triclinic In16Sc15YS48 [P1] was studied in HSE06+D3, where its net magnetic moment μ equals 0.00 Bohr magnetons per atom.
Within r²SCAN, triclinic Sc4CoZn3Ag8F28 [P-1] is found to have a volume of 13.8 Å3/atom.
Within r²SCAN+rVV10, trigonal Sc2Te3 [P3m1] is found to have a ΔEf of -1.23 eV atom⁻¹.
Within G0W0 from r²SCAN, orthorhombic Nb2SbO6F [Imma] is found to have a theoretical fundamental band gap from G₀W₀ of 3.20 eV.
orthorhombic FeY20Si11 [Amm2] was studied in r²SCAN, where its highest magnetic moment on any atom equals 2.69 μ_B, its magnetisation μ0M equals 0.00 T, its abs(P(EF)) equals 0.00 % and its energy of the lowest non-ferromagnetic order relative to the ferromagnetic state equals -5 meV per magnetic atom.
Within r²SCAN+U, the (201) surface of BaYFe2O5 [Pmma] is found to have a H adsorption energy at an anion site of -0.48 eV.
Within r²SCAN, hexagonal ZnLiGe [P-6m2] is found to have a net magnetic moment μ of 0.00 Bohr magnetons per atom.
AgZn18W17N36 [P-6m2] was studied in r²SCAN, where its G-modulus equals 105 GPa and its Young's modulus of elasticity equals 279 GPa.
triclinic W2SmLiO8 [P-1] was studied in r²SCAN, where its G-modulus equals 45 GPa and its Young's modulus of elasticity equals 115 GPa.
Within r²SCAN+rVV10, orthorhombic HoK2F5 [Pnma] is found to have a crystal density of 4.56 g/cm3 and an E_compound − E_competing phases of -13 meV/atom.
Experimentally, NbO2 (I41/a) has a shear modulus of 97.19 GPa (tetragonal, 296 K, Hill average from single-crystal constants, ultrasonic pulse). α-NbO2 [I41/a] was studied in r²SCAN+rVV10, where its G-modulus equals 91 GPa and its Young's modulus of elasticity equals 242 GPa.
Within r²SCAN+rVV10, the (11-1) surface of monoclinic ZnC4H2O4·2H2O [P21/c] is found to have a surface energy of 0.28 J m⁻².
orthorhombic AgLuSe2 [P212121] was studied in r²SCAN+rVV10, where its ΔEf equals -1.35 eV atom⁻¹.
Within r²SCAN+U, Bi2Mn13Al4Si2O28 [C2/m] is found to have a crystal density of 5.00 g/cm3 and an E_compound − E_competing phases of 71 meV/atom.
The (110) surface of cubic Cr3Nb3N [Fd-3m] (spin polarization neglected) was studied in GGA-PBEsol, where its surface energy equals 3.05 J m⁻².
Within r²SCAN+rVV10, AcHgBi2 [P4/mmm] is found to have an elongation of the equilibrium crystal shape of 1.08, a Wulff shape flatness of 1, an area-weighted mean surface energy from the Wulff construction of 0.67 J m⁻², an energy of formation of a 5 nm nanocrystal of -0.474 eV atom⁻¹ and a sphericity of the Wulff shape of 0.94.